According to DFT (PBEsol), InAs (indium arsenide) (-1.5% (001) biaxial strain) has a lowest optical phonon at the zone centre (negative if imaginary) of 213.8 cm⁻¹.
At the SevenNet-0 (machine-learned potential) level, BaSr₂Ti₃O₉ in P3̄m1 shows a lowest optical phonon at the zone centre (negative if imaginary) of -160.7 cm⁻¹.
At the optB88-vdW level, TiSnS₄ in P3̄m1 shows a lowest optical phonon at the zone centre (negative if imaginary) of 19.25 cm⁻¹.
According to PET-MAD-S 1.6+D3(BJ) (machine-learned potential), an ultrathin sheet of PtS₂ (platinum disulfide) has a lowest optical phonon at the zone centre (negative if imaginary) of 283.7 cm⁻¹.